DFT results

r²SCAN predicts that a freestanding sheet of SnMgO₂ (remark: doubtful) has an electron affinity of 2.93 eV.
r2SCAN+D3(BJ) predicts that Sc₄C₃N [Pm3̄m] has a longitudinal speed of sound in a polycrystal of 8.804 km/s, a transverse speed of sound in a polycrystal of 4.929 km/s and an elastic Debye temperature of 707.9 K.
GW (G₀W₀@PBEsol) gives hafnium oxide [P4₂/nmc] a computed band gap of 6.20 eV. Experiment gives HfO2 (phase not stated) a band gap of 5.55 eV.
PBEsol gives substitutional Ge on the P site in Ga₂NP [P3m1] (1 in 9) a substitution energy of 1.52 eV.